Simulation summary

Crystal & System & Functional & Remark & Average initial-state O 1s core-level binding energy shift relative to the same atoms in the defect-free structure [eV] \\
\hline
amorphous In-Zn oxide (In:Zn = 1:3) & 11 O atoms (those within 4 Å of the defect) at an O vacancy (charge +2; the missing O was bonded to 1 In and 3 Zn; nearest metals Zn at 2.3 Å, In at 2.3 Å, Zn at 2.6 Å, Zn at 2.7 Å and Zn at 2.7 Å) & r²SCAN & not checked against measurements; a learned potential made the glass; without the cell's charged background, about 0.2 eV higher per unit of positive charge & 0.24 \\
amorphous In-Ga-Zn oxide (In:Ga:Zn = 1:4:1) & 13 O atoms (those within 4 Å of the defect) at an O vacancy (charge +2; the missing O was bonded to 1 In, 1 Ga and 1 Zn; nearest metals Zn at 2.2 Å, In at 2.4 Å, Ga at 2.7 Å, Ga at 3.2 Å and Ga at 3.8 Å) & r²SCAN & not checked against measurements; a learned potential made the glass; without the cell's charged background, about 0.2 eV higher per unit of positive charge & 0.21 \\
amorphous mixed oxide of indium, gallium and zinc in the atomic proportions 4:2:3 & 15 O atoms (those within 4 Å of the defect) at an O vacancy holding one H (charge -1; as H on metal; the missing O was bonded to 1 In, 1 Ga and 2 Zn; nearest metals Zn at 1.6 Å, Ga at 1.7 Å, Zn at 2.0 Å, In at 2.6 Å and Zn at 3.2 Å) & r²SCAN & not checked against measurements; a learned potential made the glass; it may ionize in a larger cell; metals trap two of the electrons, and in HSE06 such forms are almost never as stable as charge +1; without the cell's charged background, about 0.2 eV higher per unit of positive charge & -0.11 \\
amorphous In-Ga-Zn oxide (In:Ga:Zn = 3:2:1) & 15 O atoms (those within 4 Å of the defect) at an O vacancy holding one H (charge +1; as H on metal; the missing O was bonded to 1 In, 2 Ga and 1 Zn; nearest metals Ga at 1.9 Å, In at 2.4 Å, Zn at 2.5 Å, Ga at 2.6 Å and Ga at 3.5 Å) & r²SCAN & not checked against measurements; a learned potential made the glass; without the cell's charged background, about 0.2 eV higher per unit of positive charge & 0.15 \\
amorphous InGaZnO4 (cooled at 3 K/ps) & 12 O atoms (those within 4 Å of the defect) at an O vacancy (charge 0; the missing O was bonded to 1 In, 1 Ga and 1 Zn; nearest metals Zn at 1.5 Å, In at 1.6 Å, Ga at 2.6 Å, Ga at 3.3 Å and In at 3.7 Å) & r²SCAN & not checked against measurements; a learned potential made the glass & -0.14 \\
amorphous oxide of In and Ga in the atomic ratio 3:1 & 13 non-hydroxyl O atoms (those within 4 Å of the defect) at interstitial H (charge +1; as a hydroxyl; nearest metals Ga at 2.5 Å, In at 2.5 Å, In at 2.6 Å, In at 2.6 Å and In at 3.1 Å) & r²SCAN & not checked against measurements; a learned potential made the glass; without the cell's charged background, about 0.2 eV higher per unit of positive charge & 0.00 \\
amorphous mixed oxide of indium, gallium and zinc in the atomic proportions 2:3:1 & 13 non-hydroxyl O atoms (those within 4 Å of the defect) at interstitial H (charge -1; as a hydroxyl; nearest metals In at 2.3 Å, Ga at 2.5 Å, Ga at 2.6 Å, Ga at 2.7 Å and Zn at 3.0 Å) & r²SCAN & not checked against measurements; a learned potential made the glass; metals trap two of the electrons, and in HSE06 such forms are almost never as stable as charge +1; includes a lasting rearrangement of the glass; without the cell's charged background, about 0.2 eV higher per unit of positive charge & -0.20 \\
amorphous oxide of Ga and Zn in the atomic ratio 2:1 & 12 O atoms (those within 4 Å of the defect) at an O vacancy (charge +2; the missing O was bonded to 2 Ga and 1 Zn; nearest metals Ga at 1.8 Å, Zn at 2.3 Å, Ga at 2.4 Å, Ga at 3.1 Å and Ga at 3.1 Å) & r²SCAN & not checked against measurements; a learned potential made the glass; without the cell's charged background, about 0.2 eV higher per unit of positive charge & 0.24 \\